{"compound": "amorphous phase of In-Ga-Zn-O with 2:1:2 cation stoichiometry", "system": "interstitial H (charge -1; with two electrons trapped on metals)", "method": "r2SCAN meta-GGA", "remark": "not checked against measurements; a learned potential made the glass; with the core hole its sign may differ; most sites may ionize in a larger cell; some sites aren't minima in HSE06; most sites include a lasting rearrangement of the glass; most sites are probably less stable than at charge +1", "site-to-site 1σ variation in the initial-state O 1s CLS for 30 sites, each an average over O within 4 Å of the defect other than hydroxyl O, relative to the same atoms without the defect [eV]": 0.09}
{"compound": "amorphous oxide of Ga and Zn in the atomic ratio 5:1", "system": "O vacancy (charge +2)", "method": "r2SCAN meta-GGA", "remark": "not checked against measurements; a learned potential made the glass; with the core hole its sign may differ; some sites include a lasting rearrangement of the glass", "1σ scatter of initial-state O 1s core-level binding-energy shifts over 35 sites, each averaged over the O within 4 Å of the defect, with respect to the same atoms in the defect-free structure [eV]": 0.16}